{"compound": "O-vacancy defect near the interface of an amorphous Al2O3 film on amorphous In3GaZn2O8", "system": "2.0 Å into the amorphous Al2O3 from interface 1, at a site bonded to 2 Al + 1 In", "method": "HISS", "remark": "one site in one model; shallow levels aren't counted; a nearby site is lower; a lower state of another sort isn't counted; a lower structure may be missing", "most stable charge state over the full EF range of the a-In3GaZn2O8 bandgap [e]": 2}